Simulation summary

With ωB97M-V/SMD//B3LYP-D4, we obtain for the aqueous oxidation of the Si-H bond of Si(OSiH3)(SiH3)2-H (a cluster model of silicon's native oxide) by HO2⁻ (3 additional explicit water molecules, 1 M etchant, stepwise oxidation) (remark: this method missed its lab check; no saddle was found, so a constrained structure stands in for it) a relative Gibbs energy of TS1 (Si-O formation, 25 °C, separated reactants taken as zero) of 21.4 kJ/mol.

Calculations on a selenium atom occupying an oxygen lattice site in monoclinic hafnium dioxide (at the O site with 3 Hf neighbors (average distance 2.08 Å), spin moment 0 μB in the +6 charge state and 1 μB in the +5 charge state, with the +5 charge state in a metastable structure) with DD-r2SCAN (remark: it has rearranged away from the named sites; one charge is never the lowest (negative U); an unsure charge correction) yield a mass-weighted atomic displacement between the relaxed +6 and +5 charge states of 4.32 amu^½ Å and a largest atom displacement on changing charge state, +6/+5 of 0.36 angstrom.

With HISS + transition-state theory with a kT/h prefactor, we obtain for vacant O site near the boundary between non-crystalline Al₂O₃ and non-crystalline InGaZn₄O₇ (0.1 Å into the amorphous Al2O3 from interface 1, total charge +2, reaction: H in the O vacancy + H on a nearby anion → the vacancy + H2) (remark: one path at one site in one model; an end point may not be fully relaxed; more than one step, with one saddle converged; not checked against measurements) a log10 k_−1 (k_−1 in s⁻¹, reverse step, ZPE-corrected) at 125 °C of 10.6 and a log10 k_−1 (k_−1 in s⁻¹, reverse step, ZPE-corrected) at 400 °C of 11.7.

Calculations on the gas-phase reaction Mg(acac)2(thf) → Mg(acac)2 + THF (acac: acetylacetonato, thf: tetrahydrofuran) with a collision-limit estimate on ωB97M-V//PBE0-D3(BJ) (remark: not checked against measurements) yield an upper bound on log10(k∞/s⁻¹) at 200 °C of 12.2.

With r2SCAN-D4//ωB97X-D3(BJ), we obtain for the gas-phase reaction Si(CH3)3(NHSi(CH3)3) + cyclo[OSiH2OSiH2] → Si(CH3)3(NHSiH2OSiH2OSi(CH3)3) (second reactant: a molecular model of a siloxane ring of two Si; surface modeled: silica) (remark: not checked against measurements) an enthalpy of activation at 298 K (singlet pathway, from separated reactants) of 43.4 kJ/mol.

With r2SCAN meta-GGA, we obtain for an O atom (bonded to 2 Ga and 1 Zn; 2.68 Å from the defect) at interstitial H (charge +1; as a hydroxyl; nearest metals Ga at 2.4 Å, In at 2.5 Å, Zn at 2.6 Å, In at 2.6 Å and Zn at 3.0 Å) in amorphous In-Ga-Zn-O (In:Ga:Zn = 2:1:1) (remark: not checked against measurements; a learned potential made the glass; without the cell's charged background, about 0.2 eV higher per unit of positive charge; with the core hole its sign may differ) an O 1s BE shift (initial state only) vs. mean O BE of the defect-free film of 0.17 eV and an initial-state oxygen 1s core-electron binding energy minus that of the same atom without the defect of -0.19 eV.

With rev-vdW-DF2, we obtain for an adatom of H on free-standing monolayer WS2 (2H) under 2% biaxial compression (remark: not checked against measurements) a binding energy of the free neutral atom to the sheet (positive if bound) of 0.54 eV.

Calculations on gaseous InCl2(PH3) (name: dichloro(phosphine)indium) with binary-encounter-Bethe (BEB) theory on Hartree-Fock orbitals with an ωB97M-V threshold (remark: not checked against measurements) yield an electron-impact ionization rate constant (Maxwellian EEDF, Te = 2 eV) of 5.1e-16 m³/s, an electron-impact ionization rate constant (Maxwellian EEDF, Te = 3 eV) of 3.8e-15 m³/s, an electron-impact ionization rate constant (Maxwellian EEDF, Te = 5 eV) of 2.3e-14 m³/s and an electron-impact ionization rate constant (Maxwellian EEDF, Te = 10 eV) of 1.1e-13 m³/s.

Calculations on (ethylcyclopentadienyl)(pyrrolyl)ruthenium adsorbed on β-Si₃N₄(0001) with mixed OH/NH termination (6.0 and 6.0 groups per nm², respectively) (slab cell with a surface area of 1.50 nm²) with transition-state theory on ωB97M-V//r2SCAN+rVV10 (remark: not checked against measurements; the slab has a lower form) yield an Arrhenius activation energy Ea,des for desorption of the intact molecule, T = 250 °C of 0.97 eV, a log10 of the rate coefficient for molecular desorption in s⁻¹ at 150 °C of 6.6, a log10 of the rate coefficient for molecular desorption in s⁻¹ at 250 °C of 8.9, a log10 of the rate coefficient for molecular desorption in s⁻¹ at 350 °C of 10.4 and a log10 of the rate coefficient for molecular desorption in s⁻¹ at 450 °C of 11.4.

Calculations on an adlayer of Me-amd on Al/Rh-terminated RhAl(110) (1.77 nm² cell, Me-amd: N,N'-dimethylacetamidinate) with optB88-vdW//rev-vdW-DF2 (remark: not checked against measurements) yield an average formation energy per adsorbate at a coverage of 4.0 nm⁻², relative to gas-phase CH₄, NH₃ and H₂ of 3.45 eV.

With optB88-vdW on rev-vdW-DF2 geometries, we obtain for an ordered monolayer of the alkyne C20H38 (R-C≡CH → RCC* + ½ H2, R = octadecyl) on clean Cu(100) (packing density 5.26 molecules/nm², 2 per supercell) (remark: this kind of calculation missed its lab check; such changes were mostly too negative; noisy by about 0.05 eV) a work function difference (coated minus uncoated) of -1.93 eV.

Calculations on an isolated neutral Ge–Y atom pair (lowest-energy state found, zero impact parameter, as a function of c.m. collision energy) with scalar-relativistic r2SCAN (remark: not checked against measurements) yield a closest-approach distance at 1000 eV of 0.614 angstrom and a closest-approach distance at 3000 eV of 0.4326 angstrom.